Calculated properties

Slip by 1/3[1-100] on (0001) in ZnO (P63mc) (in the glide set, with 2×10²⁰ free electrons per cm³) was studied in r²SCAN (remark: not checked against measurements), where its γ_usf with in-plane atomic positions held fixed and relaxation along the plane normal equals 1011 mJ/m², its normalized displacement at the GSFE curve maximum, with atoms relaxed only normal to the fault plane equals 0.5, its theoretical shear strength from the maximum slope of the γ-surface slip path, with relaxation only perpendicular to the slip plane equals 17.69 GPa and its generalized stacking fault energy (GSFE) at the end of the slip path, relaxed only normal to the fault plane equals 66.8 mJ/m².